DFT results

[HSE06 hybrid DFT] monoclinic HfO2 (space group P21/c), O-site C, site 4e at 0.43 0.17 0.66: (+3/+4) thermodynamic transition level above the valence band edge = 2.32 eV, (+3/+4) thermodynamic transition level below the conduction band edge = 3.40 eV, (-2/-1) thermodynamic transition level above the valence band edge = 3.56 eV, (-2/-1) thermodynamic transition level below the conduction band edge = 2.15 eV
[r2SCAN meta-GGA] α-Al2O3 (space group R-3c), C on Al's site next to a vacancy of O (remark: a lower state of C_Al–v_O(+4) may be missing; C_Al–v_O(+4) may not be converged; C_Al–v_O can rearrange into a lower defect): pairing energy (C_Al•• + V_O•• ⇌ (C_Al-V_O)••••, energy cost of separating the pair) = 0.20 eV
[r2SCAN meta-GGA] BaIn2O4(011) surface (space group P21/c), top layer O (out of BaIn2O2), then BaIn2O (out of BaIn2O2) and 2 O, from the bulk band edges: ionization potential (IP) = 5.3 eV
[DD-RSH-CAM] SrY2O4 (space group Pnma), O vacancy, site 4c at 0.49 0.25 0.28 (remark: further charges may be stable): ZPL energy for hole capture by the +1 charge state = 3.94 eV, lattice reorganization energy λ (h⁺ capture, initial q = +1) = 1.09 eV, mean energy of the phonons coupled to hole capture by a centre of charge +1 = 49 meV, lower bound on the HR factor for hole capture at charge +1 = 22.2, classical hole capture barrier from the configuration coordinate diagram (initial charge +1) = 1.85 eV, free-to-bound emission peak (radiative hole capture, initial q = +1) = 2.84 eV
[r2SCAN meta-GGA] BCuS2(001) surface (space group P21), top layer CuS, then B: displacement of surface copper atoms away from the middle of the slab = -0.31 angstrom, displacement of surface sulfur atoms away from the middle of the slab = 0.11 angstrom
[r2SCAN with HSE06 band edges] Bi6Ti3TeO18 (space group P1), Ti vacancy, site 1a at 0.36 0.04 0.78: (0/+1) thermodynamic transition level above the valence band edge = 0.87 eV, donor ionization energy (0/+1) = 2.88 eV, acceptor ionization energy (-1/0) = 1.43 eV, (-1/0) thermodynamic transition level below the conduction band edge = 2.32 eV, (-2/-1) thermodynamic transition level above the valence band edge = 1.49 eV, (-2/-1) thermodynamic transition level below the conduction band edge = 2.26 eV
[HSE06 hybrid DFT] double perovskite Ca2FeO6Sb(001) surface, top layer 2 O, then FeSb, from the bulk band edges: EA = 3.5 eV
[r2SCAN meta-GGA] α-quartz O2Si, Zn_i migration, doubly positive: ΔEm ([0 0 1] direction) = 0.10 eV, upper bound on the 3D migration barrier = 1.31 eV